{"compound": "SnSbSe3(001) surface", "space_group": "P21/m", "system": "outermost layer 2 Se, subsurface Sb", "method": "r2SCAN+rVV10", "surface formation energy [J/m2]": 0.2}
{"compound": "A15 Cr3Si(111) surface", "system": "outermost layer a half-occupied layer of Cr, subsurface Si", "method": "r2SCAN", "surface formation energy [J/m2]": 2.5}
{"compound": "Ba2Zr7O16", "space_group": "R-3", "system": "(10-11) surface, ending in Zr over O", "method": "r2SCAN", "surface formation energy [J/m2]": 1.4}
{"compound": "TiRh4In3(101) surface", "space_group": "I4/mmm", "system": "outermost layer a half-occupied layer of In, subsurface Rh", "method": "r2SCAN", "surface formation energy [J/m2]": 1.8}
{"compound": "BaIrIn2", "space_group": "Cmcm", "system": "(001) surface, ending in In over BaIr", "method": "r2SCAN", "surface formation energy [J/m2]": 0.8}
{"compound": "EuB6(111) surface", "space_group": "Pm-3m", "system": "outermost layer 3 B, subsurface Eu", "method": "r2SCAN", "surface formation energy [J/m2]": 2.0}
{"compound": "Ag2TeS3(110) surface", "space_group": "Cmc21", "system": "outermost layer 2 S, subsurface Ag", "method": "r2SCAN+rVV10", "surface formation energy [J/m2]": 0.2}
{"compound": "Ti5Ge(110) surface", "space_group": "Cmmm", "system": "outermost layer a half-occupied layer of Ge, subsurface Ti", "method": "r2SCAN", "surface formation energy [J/m2]": 1.9}